At the PBEsol+DMFT level, a Nb atom occupying a Ta lattice site (6-fold site) in monoclinic Ta4Zr2C5Si (Pm) (1 in 8) shows a largest lasting magnetic moment of any d shell in the paramagnetic regime of 0.000 μ_B and a largest instantaneous d-shell magnetic moment of 1.665 μ_B.
At the DFT (r2SCAN) level, a neutral Ti vacancy in trigonal Al3Ru6TaTi2 (P-3m1) (36-atom cell) shows a density of states within about 0.4 eV of the Fermi energy of 0.642 states/eV per atom.
At the BEEF-vdW level, a Pt atom occupying a Ni lattice site (11-fold site) in tetragonal Ni5MnP (P4/mmm) (1 in 20) (remark: doubtful: it includes the strain energy of another functional's geometry) shows a substitutional energy of -0.1 eV.
At the hybrid DFT (HSE06) level, orthorhombic Ni3CoZr2Ge3 (Amm2) shows a formation enthalpy of -0.6 eV atom⁻¹.
According to DFT-PBEsol, a neutral Zn-on-Rh antisite in RhNiZn2 (P4/mmm) (32-atom cell, from the pure elements) has a formation enthalpy of 0.9 eV.
According to MS-B86bl, Pd2ZrSi2 (I4/mmm) has a V/N of 16 Å³/atom.
According to DFT (r2SCAN), monoclinic HfCu2S3 (C2/m) has a minimum nearest-neighbour distance of 2.221 angstrom.
According to hybrid DFT (HSE06), tetragonal AuCs5Br4 (I4/mmm) has a calculated bandgap of 3.3 eV.
According to TM, a Mo atom occupying an Ag lattice site in orthorhombic SnHgAg2Se4 (Pmn21) (1 in 8) has a net spin magnetization integrated over the cell of 1.002 μ_B and a maximum local spin moment of 0.766 μ_B.
At the PBEsol+DMFT level, monoclinic BiMgPd4Mn2 (C2/m) shows a largest lasting magnetic moment of any d shell in the paramagnetic regime of 3.921 μ_B and a largest instantaneous d-shell magnetic moment of 3.997 μ_B.
At the DFT (LDA) level, a Pt atom occupying a Cu lattice site in tetragonal AlCu2Ti3 (P4/mmm) (1 in 8) shows a density of states within about 0.4 eV of the Fermi energy of 1.076 states/eV per atom.
According to DFT (LDA), monoclinic Zn3SSe2(0 1 0) (Cc) (11.8 Å film) has an IP of 6.0 eV.
According to r2SCAN+SOC, orthorhombic Al12RhRu (Amm2) has a density of states within about 0.4 eV of the Fermi energy of 0.293 states/eV per atom.
According to HISS, orthorhombic AlPt3Fe2(0 1 0) (Cmmm) (17.5 Å film) (remark: doubtful: it includes the strain energy of another functional's geometry) has a surface energy of 2.0 J/m^2.
At the DFT (r2SCAN) level, La3FeGa3Ge2 (P-62m) shows a V/N of 22 Å³/atom.
At the optB88-vdW level, a neutral Zn vacancy (site 2 of 3) in Ba2Au3Zn4Al (P-4m2) (40-atom cell, from the pure elements) (remark: doubtful: it includes the strain energy of another functional's geometry) shows a formation enthalpy of 0.6 eV.
According to SevenNet-l3i5 (machine-learned potential), a Mg atom occupying a Pd lattice site (site 1 of 2) in D022 Pd3Ta (1 in 27) has a substitutional energy of 0.7 eV.
According to vdW-DF-cx, a Ga atom occupying a Si lattice site in ThSi2-type yttrium disilicide (I41/amd) (1 in 36) (remark: doubtful: it includes the strain energy of another functional's geometry) has a substitutional energy of -0.2 eV.
According to DFT (r2SCAN), an Ir atom occupying a Ge lattice site in tetragonal GeS2 (germanium(IV) sulfide) (I-42d) (25% Ir) has a calculated largest eigenvalue gap in the neighborhood of the Fermi level of 0.581 eV and a calculated electronic gap between occupied and empty levels of 0.000 eV. Experimentally, undoped GeS2 (amorphous) has an optical gap of 3.2 eV (298 K, approximate).
At the hybrid DFT (HSE06) level, monoclinic Zn3MgS2Se2 (Pm) shows a calculated bandgap of 2.8 eV.
At the hybrid DFT (HSE06) level, a neutral vanadium vacancy (site 1 of 2) in tetragonal V2HfCaO8 (I-4m2) (36-atom cell, from the pure elements) (remark: doubtful: it includes the strain energy of another functional's geometry) shows a formation enthalpy of 13.4 eV.
According to DFT (LDA), a neutral O vacancy (site 1 of 3) in orthorhombic Sn3HfO8 (Immm) (24-atom cell, from the pure elements) (remark: doubtful: it includes the strain energy of another functional's geometry) has a formation enthalpy of 4.8 eV.
At the r2SCAN+rVV10 level, a freestanding sheet of monoclinic TaHfS2Se2 (P2/m) (1 layer) shows a density of states within about 0.2 eV of the Fermi energy of 0.355 states/eV per atom.
At the hybrid DFT (HSE06) level, rhombohedral CdMgSTe (R3m) shows a lattice parameter along the a axis of 4.336 angstrom, a c-axis lattice parameter of 42.77 angstrom, a density of 4.240 g/cm^3, an average distance from each atom to its closest neighbor of 2.582 angstrom and a minimum nearest-neighbour distance of 2.446 angstrom.